{"compound": "PbSeO₃", "system": "two-dimensional crystal, +3% biaxial strain in its plane", "method": "GGA-PBEsol", "ionization energy [eV]": 6.02}
{"compound": "WMoGe2Si2", "space_group": "Cm", "system": "+1.2% biaxial strain in the (010) plane", "method": "GGA-PBEsol", "volume [Å³/atom]": 14.4}
{"compound": "SiCO₄", "space_group": "C2, no. 5", "system": "at 7.5 GPa", "method": "GGA-PBEsol", "lattice constant a [Å]": 8.220, "lattice constant b [Å]": 4.822, "lattice constant c [Å]": 6.678, "density [g/cm³]": 2.613, "mean distance to the nearest neighbour [Å]": 1.403, "shortest distance from O to its first shell of neighbours [Å]": 1.208}
{"compound": "Y₂Se₂Te", "space_group": "I4̄m2, no. 119", "method": "RPBE", "energy of formation [eV/atom]": -1.52}
{"compound": "BaTiO2S", "space_group": "Pm", "method": "GGA-PBE", "lattice constant a [Å]": 4.892, "lattice constant b [Å]": 3.786, "lattice constant c [Å]": 5.008, "density [g/cm³]": 4.462, "mean distance to the nearest neighbour [Å]": 2.114, "β of the conventional cell [°]": 90.06}
{"compound": "Fe₂BiTiO₆", "space_group": "R3, no. 146", "system": "-2.25% uniaxial strain along [0001]", "method": "r²SCAN", "remark": "not the ground state", "density of states within about 0.2 eV of the Fermi level [states/eV per atom]": 0.457, "spin polarisation near the Fermi level [%]": -100, "largest spin moment on one atom [μB]": 3.902}
{"compound": "ZrPtGe2", "space_group": "Pmc21", "method": "GGA-PBEsol", "energy of formation [eV/atom]": -0.55}
{"compound": "InIrAs", "space_group": "F4̄3m, no. 216", "method": "PET-MAD-S 1.6 (machine-learned potential)", "lowest optical phonon at the zone centre (negative if imaginary) [cm⁻¹]": 116.6}